formula, method, remark, static dielectric constant κ of the film's parent bulk crystal perpendicular to the interface, bulk-crystal electronic permittivity of the film material in the film's out-of-plane direction
orthorhombic SrHfO₃(010) on cubic VN(100), r²SCAN+rVV10, this method missed its lab check, 29.0, 4.09
rhombohedral YOF(0001) on fcc Pd(100), r²SCAN+rVV10, this method missed its lab check, 11.3, 3.11
rhombohedral Ga₂O₃(0001) on fcc Al(111), r²SCAN+rVV10, this method missed its lab check, 17.9, 3.95
tetragonal LaOF(001) on cubic Fe(100), r²SCAN+rVV10, this method missed its lab check, 10.7, 3.15
cubic HfO₂(111) (distorted by relaxation) on δ-NbN(100), r²SCAN+rVV10, this method missed its lab check, 31.9, 4.93
"Fm-3m ZrO2(110), distorted by relaxation, on Fm-3m Ag(110)", r²SCAN+rVV10, this method missed its lab check, 37.8, 5.33
Pm-3m BaZrO3(110) on Fm-3m CoSi2(110), r²SCAN+rVV10, this method missed its lab check, 50.1, 4.51
X₁-La₂SiO₅(100) on fcc Cu(110), r²SCAN+rVV10, this method missed its lab check, 13.4, 3.68
tetragonal MgF₂(100) on β-Mo₂N(001), r²SCAN+rVV10, this method missed its lab check, 5.29, 1.96
hexagonal BN(0001) on cubic CoSi₂(111), r²SCAN+rVV10, this method missed its lab check, 3.34, 2.77
"cubic LaAlO₃(110) on tetragonal WSi₂(001), which rearranged", r²SCAN+rVV10, this method missed its lab check, 29.5, 4.48
Pnma CaZrO3(100) on monolayer WS2, r²SCAN+rVV10, this method missed its lab check, 28.4, 4.32
cubic SrF₂(111) on tetragonal MoO₂(001), r²SCAN+rVV10, this method missed its lab check, 6.49, 2.18
TiO₂(100) [P4₂/mnm] on rutile RuO₂(100), r²SCAN+rVV10, this method missed its lab check, 311, 6.61
cubic ZrO₂(111) on cubic CoSi₂(111), r²SCAN+rVV10, this method missed its lab check, 37.8, 5.33
C2/c Y2SiO5(20-1) on Fm-3m CoSi2(111), r²SCAN+rVV10, this method missed its lab check, 10.8, 3.33
cubic BaF₂(110) on cubic TiN(100), r²SCAN+rVV10, this method missed its lab check, 7.33, 2.30
"perovskite YScO₃(001) on hexagonal Co(101̄1), which rearranged", r²SCAN+rVV10, this method missed its lab check, 23.9, 4.44
tetragonal LaOCl(001) on bcc Ta(110), r²SCAN+rVV10, this method missed its lab check, 10.5, 3.95
orthorhombic PbZrO₃(001) (distorted by relaxation) on hexagonal WC(101̄0), r²SCAN+rVV10, this method missed its lab check, 89.1, 5.72
orthorhombic LaYO₃(100) on fcc Ag(110), r²SCAN+rVV10, this method missed its lab check, 27.6, 4.32
tetragonal ZrO₂(100) (distorted by relaxation) on cubic TiC(100), r²SCAN+rVV10, this method missed its lab check, 65.0, 5.29
tetragonal LaOBr(001) on fcc Cu(100), r²SCAN+rVV10, this method missed its lab check, 11.1, 4.27
Fm-3m SrF2(111) on monolayer MoS2, r²SCAN+rVV10, this method missed its lab check, 6.49, 2.18
Pnma YF3(010) on P42/mnm IrO2(100), r²SCAN+rVV10, this method missed its lab check, 8.93, 2.59
cubic SrF₂(111) on cubic VN(100), r²SCAN+rVV10, this method missed its lab check, 6.49, 2.18
"trigonal Si₃N₄(101̄0) on cubic Ir(100), which rearranged", r²SCAN+rVV10, this method missed its lab check, 7.84, 4.07
P21/c La2SiO5(010) on Fm-3m TaC(100), r²SCAN+rVV10, this method missed its lab check, 14.5, 3.65
Pca21 HfO2(210) on P-6m2 WN(0001), r²SCAN+rVV10, this method missed its lab check, 19.4, 4.71
ferroelectric orthorhombic HfO₂(100) on cubic HfN(100), r²SCAN+rVV10, this method missed its lab check, 18.5, 4.67
perovskite YScO₃(100) on cubic Ir(100), r²SCAN+rVV10, this method missed its lab check, 20.6, 4.44
P3221 SiO2(10-10) on monolayer MoS2, r²SCAN+rVV10, this method missed its lab check, 4.51, 2.43